formula & space group & system & method & max. d$_{eff}$ (phase-matched, λ = 532 nm) [pm/V] & phase-matched second-harmonic figure of merit d_eff²/n³ at a fundamental wavelength of 532 nm [pm²/V²] & d$_{powder}$(532 nm) [pm/V] & max. d$_{SHG}$ (all polarizations parallel, λ = 532 nm) [pm/V] \\
\hline
BP7O10N6 & P1 & wavelength: 532 & at 532 nm, r2SCAN carried to HSE06's gap by Miller's rule & 1.20 & 0.29 & 1.67 & 2.71 \\